Calculated properties

Within rev-vdW-DF2, adsorbed CH₃CH₂NHCH₃ on Ru(0001) is found to have a shortest adsorbate-to-substrate N–Ru bond distance of 2.25 Å, a carbon–carbon bond length in the adsorbate of 1.51 Å and a largest C-N bond length inside the adsorbate of 1.49 Å.